Calculated properties

PET-OMAD-S (machine-learned potential) predicts that Zr4AuGe (space group I422, No. 97) has an elastic constant C44 of 53.64 GPa, a ν (Hill average) of 0.344, a speed of sound (longitudinal, polycrystalline) of 4.299 km/s, a transverse sound velocity v_t of the polycrystalline aggregate of 2.098 km/s and a Debye temperature (elastic) of 258.4 K. revTPSS predicts that KRhSe2 (space group R-3m, No. 166) has a harmonic average of the effective mass of holes over crystal directions of 1.243 m₀. PBEsol gives double perovskite Ba2ScNbO6 a static dielectric constant of 52.9. Measurements on Ba2ScNbO6 (phase not stated) find a static permittivity of 35.7 (ceramic, microwave). HSEsol predicts that Ca8SnGeP2 (space group I4/mmm, No. 139) (remark: without LO-TO splitting) has a top zone-centre optical mode of 228 1/cm. r2SCAN+rVV10 predicts that Co4S3OCl4 (space group P3m1, No. 156) (remark: without LO-TO splitting) has a top zone-centre optical mode of 525 1/cm. DSH gives LiAg2Al3O6 (space group C2/m) a calculated E_gap of 4.36 eV. SevenNet-0 (machine-learned potential) gives Ta2Ag3Pd (space group Pm) a mean atomic volume of 17.3 A^3/atom. PBEsol predicts that B2NP (space group P-4m2) (remark: without LO-TO splitting) has a top zone-centre optical mode of 974 1/cm. rigid-ion Morse (force field) predicts that Sr2CaMgO4 (space group I-4m2, No. 119) (remark: doubtful: the cell and its end members may not have kept one structure) has a SrCaO2–SrMgO2 mixing energy (I41/amd endmembers as reference) of 18.65 meV atom⁻¹. LAK predicts that Mg3S2Se (space group R3m, No. 160) has a calculated min. direct gap of 3.880 eV. LDA gives W2Co3Al (space group Cmmm, No. 65) (under biaxial strain of -3.6% in the (001) plane) a density of states within about 0.2 eV of the Fermi energy of 0.947 states/eV per atom. LDA predicts that Al4Ga (space group I4/m, No. 87) has a density of states within about 0.2 eV of the Fermi energy of 0.390 states/eV per atom. rMS-RPBEl gives SrAlGa4 (space group P6/mmm, No. 191) an E_form of -0.28 eV/atom. MACE-MPA-0 (machine-learned potential) gives BaAcGaO4 (space group I4mm, No. 107) a Voigt–Reuss–Hill shear modulus of 55.99 GPa, a Young's modulus E in the Hill approximation of 145.1 GPa, an elastic constant C11 of 179.8 GPa, an elastic constant C12 of 73.22 GPa, an elastic constant C13 of 94.47 GPa and an elastic constant C33 of 186.6 GPa. r2SCAN+SOC gives rock-salt InAs a density of states within about 0.2 eV of the Fermi energy of 0.537 states/eV per atom and a mean carrier speed at the Fermi energy of 7.714 10⁵ m/s. revTPSS gives Sc3HfN4 (space group Cmmm, No. 65) a mean atomic volume of 11.4 A^3/atom.